First-principles data

DFT-PBEsol predicts that NiPt in I4_1/amd has a cell volume per atom of 12.9 Å³ per atom.

mBEEF gives U2ReAl3 in P6_3/mmc a total magnetic moment per atom of 0.81 μB per atom.

DFT-r2SCAN predicts that Co substituting for Ir (site 2 of 3) in Sc3Ir2Ni in P-3m1 (1 in 12) has a substitution energy E_sub of 1.68 eV.

r²SCAN+D3(BJ) predicts that a neutral vacancy on the La sublattice (V_La) (site 3 of 3) in La3Ti4O12 in Amm2 (38-atom cell, μ_i = μ_i(pure element)) has a formation enthalpy of 7.22 eV.

DFT-HSE06 predicts that a (110) film of MgCu5 (about 10 Å thick ({311} on the underlying cubic axes), with Au for the outermost Cu) has a vacuum work function of 4.73 eV.

DFT (LDA) gives In2Sb2Se3Te3 in P1 an electronic density of states near the Fermi level (within about 0.2 eV) of 0.280 states/eV per atom.

DFT-r2SCAN gives Hf4TaNbSe6Te6 in P1 (remark: doubtful: it includes the strain energy of another functional's geometry) a mixing enthalpy with respect to Cm Hf2TaSe3Te3 and Cm Hf2NbSe3Te3 of -1.060 meV atom⁻¹.

DFT-PBEsol predicts that AgCuGa4(101) surface in P4/mmm (3.4 Å thin film) has a surface energy γ of 0.76 J m-2.

MACE-MPA-0 (machine-learned potential) gives substitutional Ag on the Pd site (Ag_Pd) (next to 8 Au and 4 Pd) in Pd3Au4Bi in I4/mmm (1-in-15 replacement) a substitution energy E_sub of 0.05 eV.

rVV10 predicts that HfTaNb in I4mm (remark: doubtful: it includes the strain energy of another functional's geometry) has a formation energy of 0.07 eV atom⁻¹.

DFT-r2SCAN gives Zn substituting for In in Hf2Nb2In in I4/mmm (1 in 5) an electronic density of states near the Fermi level (within about 0.4 eV) of 0.851 states/eV per atom.

r²SCAN+D4 predicts that the (100) surface of Rb2KOCl in Cmcm (4.1 Å film) has an electron affinity of 0.67 eV.